compound; space group; system; theory; remark; result
Ta5W5Mo2; C2/m; -; r2SCAN+D3(BJ)-ATM; -; DOS within ~0.4 eV of E_F 0.560 states/eV per atom
tetragonal Al₅HfNi; P4/mmm, tetragonal; -; LAK; -; theoretical band gap 0.0 eV
4H-NbSe₂; -; rhodium substituting for niobium (site 2 of 3), sublattice concentration 1/12; r²SCAN; -; DOS within ~0.4 eV of E_F 0.656 states/eV per atom
A15 Mo3Ge; Pm-3n; Co substituting for Ge, 12.5% Co; HSE; -; DOS within ~0.4 eV of E_F 0.426 states/eV per atom
hexagonal Fe₆GeMn; P-6m2, hexagonal; -; GGA-PBEsol; doubtful; "DOS within ~0.4 eV of E_F 1.084 states/eV per atom; spin polarisation near the Fermi level -5.05 %; largest local magnetic moment (spin contribution) 2.386 μ_B"
tetragonal Ir₂Si₂Sr; I4/mmm, tetragonal; -; GGA-PBEsol; -; DOS within ~0.4 eV of E_F 0.295 states/eV per atom
trigonal AuBiCuSn; P3m1, trigonal; (11-20) surface plane, 8.7 Å slab; r²SCAN; -; "⟨d_NN⟩ 2.664 Å; vertical distance between the film's topmost and bottommost nuclei 6.790 Å; minimum interatomic distance 2.626 Å"
orthorhombic GeSi₃VW; Amm2, orthorhombic; neutral germanium vacancy, vs. pure elements, 36 atoms/cell; rev-vdW-DF2; doubtful: it includes the strain energy of another functional's geometry; defect formation enthalpy ΔH_f 2.0 eV